Calculated properties

Task: estimate the PBEsol+DMFT result for tetragonal Fe6TlGe [#123].
Answer: calculated E_g 0.00 eV

Q: What does DFT (r2SCAN) give for Pb3Sn2S2Se3 [R3m] (-0.5% biaxial strain in the (11-20) plane) (remark: without LO-TO splitting)?
A: The ω_max(Γ) is 223 cm-1.